Computed values

According to r²SCAN, a pair made of a Si-for-Hf substitution and a La-for-Hf substitution in monoclinic hafnium(IV) oxide in P2$_1$/c (defect charge of -1) (remark: such values missed their lab check, which had only other elements) has an initial-state Hf 4f core-level shift ΔE$_B$ with respect to the perfect crystal for the atom at 3.8 Å from the defect centre of -0.58 eV, an initial-state Hf 4f core-level shift ΔE$_B$ with respect to the perfect crystal for the atom at 4.5 Å from the defect centre of -0.23 eV and an initial-state Hf 4f core-level shift ΔE$_B$ with respect to the perfect crystal for the atom at 4.8 Å from the defect centre of -0.58 eV.
According to r²SCAN, a pair made of a P-for-Si substitution and a B-for-Si substitution in zircon-type hafnium(IV) silicate (defect charge of 0) (remark: such values missed their lab check, which had only other elements) has an initial-state Hf 4f core-level binding-energy shift relative to the perfect crystal (single atom 2.7 Å from the defect center, lower value of the 2 inequivalent sites at that distance) of -0.08 eV, an initial-state Hf 4f core-level binding energy shift relative to the pristine crystal for an atom 2.7 Å from the defect center (higher value of 2 inequivalent site types at that distance) of 0.18 eV, an initial-state Hf 4f core-level shift ΔE$_B$ with respect to the perfect crystal for the atom at 4.0 Å from the defect centre of -0.22 eV and an initial-state Hf 4f core-level shift ΔE$_B$ with respect to the perfect crystal for the atom at 4.1 Å from the defect centre of 0.18 eV.